- the reaction Mo(Cp)* + O* → Mo* + cyclo[CH(O)CHCHCHCH]* on Mo(321): harmonic transition-state theory on rev-vdW-DF2 (remark: this method missed its lab check on barriers; only an estimate, as no saddle converged) base-10 logarithm of the per-site forward rate constant in s⁻¹ at 200 °C and unit coverages -12.9, base-10 logarithm of the per-site forward rate constant in s⁻¹ at 300 °C and unit coverages -8.2, base-10 logarithm of the per-site forward rate constant in s⁻¹ at 400 °C and unit coverages -4.9, log₁₀(k_−1/s⁻¹), reverse step, per site with θ = 1 for each reacting adsorbate, T = 300 °C 7.9
- 2H-tungsten(IV) selenide, hydrogen–vacancy complex (Hᵢ–V_{W}), 2H polytype, at the measured lattice, charge -1, C2v symmetry, atom: the defect's H, with 2 W as neighbours: DFT-r2SCAN (remark: the ground state's spin is unsure; may depend on the cell's size and k-points) W–H–W bond angle 117 deg